{"compound": "gaseous ICl2", "system": "name: iodine dichloride", "method": "ωB97M-V without VV10//ωB97X-D3(BJ)", "remark": "not checked against measurements", "static electronic polarizability (α_xx + α_yy + α_zz)/3 [Å3]": 11.6}
{"compound": "gaseous FeCp(SiH3)(CO)", "system": "name: carbonyl(cyclopentadienyl)(silyl)iron", "method": "ωB97M-V without VV10//ωB97X-D3(BJ)", "remark": "not checked against measurements", "static electronic polarizability (α_xx + α_yy + α_zz)/3 [Å3]": 19.1}
{"compound": "gaseous Ir(SiH3)(CO)4", "system": "name: tetracarbonyl(silyl)iridium", "method": "ωB97M-V without VV10//ωB97X-D3(BJ)", "remark": "not checked against measurements", "static electronic polarizability (α_xx + α_yy + α_zz)/3 [Å3]": 18.6}
{"compound": "gaseous SiMe3(iPr)", "system": "name: isopropyltrimethylsilane", "method": "ωB97M-V without VV10//ωB97X-D3(BJ)", "remark": "not checked against measurements", "static electronic polarizability (α_xx + α_yy + α_zz)/3 [Å3]": 15.2}
{"compound": "gaseous La(CF3)2", "system": "name: bis(trifluoromethyl)lanthanum", "method": "ωB97M-V without VV10//ωB97X-D3(BJ)", "remark": "not checked against measurements", "static electronic polarizability (α_xx + α_yy + α_zz)/3 [Å3]": 18.7}
{"compound": "gaseous GeFBr", "system": "name: bromofluorogermylene", "method": "ωB97M-V without VV10//ωB97X-D3(BJ)", "remark": "not checked against measurements", "static electronic polarizability (α_xx + α_yy + α_zz)/3 [Å3]": 7.97}
{"compound": "gaseous SiH(OSiH3)", "system": "name: hydrido(siloxo)silicon", "method": "ωB97M-V without VV10//ωB97X-D3(BJ)", "remark": "not checked against measurements", "static electronic polarizability (α_xx + α_yy + α_zz)/3 [Å3]": 9.10}
{"compound": "gaseous MoCl3Br2", "system": "name: dibromotrichloromolybdenum", "method": "ωB97M-V without VV10//ωB97X-D3(BJ)", "remark": "not checked against measurements", "static electronic polarizability (α_xx + α_yy + α_zz)/3 [Å3]": 20.5}
{"compound": "gaseous Ir(Me-amd)(CO)2", "system": "name: dicarbonyl(N,N'-dimethylacetamidinato)iridium", "method": "ωB97M-V without VV10//ωB97X-D3(BJ)", "remark": "not checked against measurements", "static electronic polarizability (α_xx + α_yy + α_zz)/3 [Å3]": 19.9}
{"compound": "gaseous RuI2(CO)3", "system": "name: tricarbonyldiiodoruthenium", "method": "ωB97M-V without VV10//ωB97X-D3(BJ)", "remark": "not checked against measurements", "static electronic polarizability (α_xx + α_yy + α_zz)/3 [Å3]": 23.7}
{"compound": "gaseous Rh(MeCp)(cod)", "system": "name: (1,5-cyclooctadiene)(methylcyclopentadienyl)rhodium", "method": "ωB97M-V without VV10//ωB97X-D3(BJ)", "remark": "not checked against measurements", "static electronic polarizability (α_xx + α_yy + α_zz)/3 [Å3]": 27.7}
{"compound": "gaseous Rh(acac)(CO)", "system": "name: (acetylacetonato)(carbonyl)rhodium", "method": "ωB97M-V without VV10//ωB97X-D3(BJ)", "remark": "not checked against measurements", "static electronic polarizability (α_xx + α_yy + α_zz)/3 [Å3]": 18.2}
{"compound": "gaseous Al(vinyl)2", "system": "name: divinylaluminium", "method": "ωB97M-V without VV10//ωB97X-D3(BJ)", "remark": "not checked against measurements", "static electronic polarizability (α_xx + α_yy + α_zz)/3 [Å3]": 13.6}
{"compound": "gaseous ZrMeF2", "system": "name: difluoro(methyl)zirconium", "method": "ωB97M-V without VV10//ωB97X-D3(BJ)", "remark": "not checked against measurements", "static electronic polarizability (α_xx + α_yy + α_zz)/3 [Å3]": 9.25}
{"compound": "gaseous HfHF", "system": "name: fluorohydridohafnium", "method": "ωB97M-V without VV10//ωB97X-D3(BJ)", "remark": "not checked against measurements; spin-contaminated", "static electronic polarizability (α_xx + α_yy + α_zz)/3 [Å3]": 10.6}
{"compound": "gaseous Ir(iPr-amd)(CO)2", "system": "name: dicarbonyl(N,N'-diisopropylacetamidinato)iridium", "method": "ωB97M-V without VV10//ωB97X-D3(BJ)", "remark": "not checked against measurements", "static electronic polarizability (α_xx + α_yy + α_zz)/3 [Å3]": 26.8}
{"compound": "gaseous Nb(NtBu)Br", "system": "name: bromo(tert-butylimido)niobium", "method": "ωB97M-V without VV10//ωB97X-D3(BJ)", "remark": "not checked against measurements", "static electronic polarizability (α_xx + α_yy + α_zz)/3 [Å3]": 21.3}
{"compound": "gaseous HfCp2", "system": "name: bis(cyclopentadienyl)hafnium", "method": "ωB97M-V without VV10//ωB97X-D3(BJ)", "remark": "not checked against measurements; a ground state's spin is unsure", "static electronic polarizability (α_xx + α_yy + α_zz)/3 [Å3]": 23.3}
{"compound": "gaseous ReO2(NH2)", "system": "name: amidodioxorhenium", "method": "ωB97M-V without VV10//ωB97X-D3(BJ)", "remark": "not checked against measurements", "static electronic polarizability (α_xx + α_yy + α_zz)/3 [Å3]": 8.03}
{"compound": "gaseous FeF", "system": "name: iron monofluoride", "method": "ωB97M-V without VV10//ωB97X-D3(BJ)", "remark": "not checked against measurements; a ground state's spin is unsure", "static electronic polarizability (α_xx + α_yy + α_zz)/3 [Å3]": 6.42}
{"compound": "gaseous Te(iPr)F", "system": "name: fluoro(isopropyl)tellurium", "method": "ωB97M-V without VV10//ωB97X-D3(BJ)", "remark": "not checked against measurements", "static electronic polarizability (α_xx + α_yy + α_zz)/3 [Å3]": 11.7}
{"compound": "gaseous Bi(NMe2)3", "system": "name: tris(dimethylamido)bismuth", "method": "ωB97M-V without VV10//ωB97X-D3(BJ)", "remark": "not checked against measurements", "static electronic polarizability (α_xx + α_yy + α_zz)/3 [Å3]": 22.6}
{"compound": "gaseous IrCp(PH3)", "system": "name: (cyclopentadienyl)(phosphine)iridium", "method": "ωB97M-V without VV10//ωB97X-D3(BJ)", "remark": "not checked against measurements", "static electronic polarizability (α_xx + α_yy + α_zz)/3 [Å3]": 18.3}
{"compound": "gaseous ICl", "system": "name: iodine monochloride", "method": "ωB97M-V without VV10//ωB97X-D3(BJ)", "remark": "not checked against measurements", "static electronic polarizability (α_xx + α_yy + α_zz)/3 [Å3]": 7.30}
{"compound": "gaseous TiCp2Me", "system": "name: bis(cyclopentadienyl)(methyl)titanium", "method": "ωB97M-V without VV10//ωB97X-D3(BJ)", "remark": "not checked against measurements", "static electronic polarizability (α_xx + α_yy + α_zz)/3 [Å3]": 21.9}
{"compound": "gaseous SeH(vinyl)", "system": "name: hydrido(vinyl)selenium", "method": "ωB97M-V without VV10//ωB97X-D3(BJ)", "remark": "not checked against measurements", "static electronic polarizability (α_xx + α_yy + α_zz)/3 [Å3]": 8.28}
{"compound": "gaseous MoCp(CO)(NO)", "system": "name: carbonyl(cyclopentadienyl)(nitrosyl)molybdenum", "method": "ωB97M-V without VV10//ωB97X-D3(BJ)", "remark": "not checked against measurements", "static electronic polarizability (α_xx + α_yy + α_zz)/3 [Å3]": 18.5}
{"compound": "gaseous Ga(SiH3)2", "system": "name: bis(silyl)gallium", "method": "ωB97M-V without VV10//ωB97X-D3(BJ)", "remark": "not checked against measurements", "static electronic polarizability (α_xx + α_yy + α_zz)/3 [Å3]": 16.0}
{"compound": "gaseous AlCl3(thf)", "system": "name: trichloro(tetrahydrofuran)aluminium", "method": "ωB97M-V without VV10//ωB97X-D3(BJ)", "remark": "not checked against measurements", "static electronic polarizability (α_xx + α_yy + α_zz)/3 [Å3]": 16.7}
{"compound": "gaseous AlO(OH)", "system": "name: hydroxooxoaluminium", "method": "ωB97M-V without VV10//ωB97X-D3(BJ)", "remark": "not checked against measurements", "static electronic polarizability (α_xx + α_yy + α_zz)/3 [Å3]": 5.16}
{"compound": "gaseous GeCl2(NEt2)", "system": "name: dichloro(diethylamido)germanium", "method": "ωB97M-V without VV10//ωB97X-D3(BJ)", "remark": "not checked against measurements", "static electronic polarizability (α_xx + α_yy + α_zz)/3 [Å3]": 18.8}
{"compound": "gaseous SiMe3(NMe2)", "system": "name: (dimethylamino)trimethylsilane (DMATMS)", "method": "ωB97M-V without VV10//ωB97X-D3(BJ)", "remark": "not checked against measurements", "static electronic polarizability (α_xx + α_yy + α_zz)/3 [Å3]": 14.6}